r2SCAN+rVV10 gives MoO2Cl2 on GaAs(110) where each outermost Ga holds one OH and each outermost As holds one H (coverage 0.74 per nm², intact) (remark: the surface is metastable, as it has a lower form; at best metastable, as a reacted form is lower in r2SCAN+rVV10) a shortest bond from adsorbate Mo to surface O of 2.11 Å, a shortest O-H···O hydrogen bond length, from surface H to acceptor O of 1.93 Å, a largest-magnitude change in Mo-Cl bond length on adsorption (signed) of 0.104 Å and a largest-magnitude change in Mo-O bond length on adsorption (signed) of 0.036 Å.